Q: What does OFR2 give for Lu4BiSbS4 [P4/mmm] (remark: doubtful)?
A: The average DOS within approximately ±0.2 eV of the Fermi level is 0.560 states/eV per atom.

Q: What does r2SCAN give for Pd₃PtGe₄ [Pm, No. 6] (+3.38% shear strain between [100] and [010])?
A: The average DOS within approximately ±0.2 eV of the Fermi level is 0.254 states/eV per atom, the strain energy is 4.270 meV atom⁻¹ and the shear stress component is 2.490 GPa.

Q: What does r2SCAN give for NbRu2Ni [P4/mmm] (-1.2% biaxial strain in the (100) plane)?
A: The average DOS within approximately ±0.2 eV of the Fermi level is 0.778 states/eV per atom, the mean magnitude of the group velocity on the Fermi surface is 4.514 10⁵ m/s, the strain energy is 5.586 meV atom⁻¹ and the mean in-plane stress σ_∥ (positive = tensile) is -5.274 GPa.

Q: What does BEEF-vdW give for SrNi2O3 [Cmmm]?
A: The average DOS within approximately ±0.2 eV of the Fermi level is 0.676 states/eV per atom, the DOS spin polarization near E_F is -44.62 % and the largest local magnetic moment (spin contribution) is 0.359 μB.